(100) face of face-centered cubic iridium with 0.75 monolayer of iridium adsorbed at random lattice positions, 2-sample average, 118 Å² lateral cell; PBEsol+SOC + Boltzmann transport (remark: the same calculation in r2SCAN missed its lab check); non-specularity 1 − p of electron scattering (0 if specular) 0.797; resistivity increase due to surface scattering times film thickness, per surface, for thick films 6.12 μΩ cm nm
clean, atomically flat CsCl-type NiAl(110) surface, surface cell area 93 Å²; PBEsol + Boltzmann transport (remark: the same calculation in r2SCAN missed its lab check on pure metals); non-specularity 1 − p of electron scattering (0 if specular) 0.192; surface-scattering contribution to the resistivity–thickness product per surface, thick-film limit, averaged over current directions 2.64 μΩ cm nm; excess resistivity × film thickness per surface, thick-film limit, for current flow along [001] 2.71 μΩ cm nm; excess resistivity × film thickness per surface, thick-film limit, for current flow along [1-10] 2.56 μΩ cm nm; diffuse fraction (1 − p) for the unrelaxed atomic positions, 0 for mirror-like reflection 0.175; resistivity size-effect coefficient per surface, Δρ × t, thick-film limit, diffuse limit (p = 0) 13.77 μΩ cm nm